DFT results

| Compound | Functional | Remark | Barrier height for holes going from the film to the substrate [eV] | Barrier height for electrons going from the substrate to the film [eV] |
|---|---|---|---|---|
| HfZrO4 (110) (P-1) [baddeleyite (110)]/ZrO2 (110) (P21/c) | r2SCAN+rVV10 with HSE06 band edges | - | 0.01 | 0.18 |
| TiO2 (110) (P42/mnm)/ScPtSb (110) (F-43m) | r2SCAN+rVV10 with HSE06 band edges | - | -3.35 | -0.75 |
| CdZnTe2 (100) (P-4m2) [zincblende (110)]/HgCdTe2 (100) (P-4m2) [zincblende (110)], coincidence cell 3 | r2SCAN+rVV10 | not checked against measurements | -0.12 | 0.95 |
| P42/mnm MgH2(100) on I-42d AgAlTe2(110) | r2SCAN+rVV10 with HSE06 band edges | - | -2.47 | 0.44 |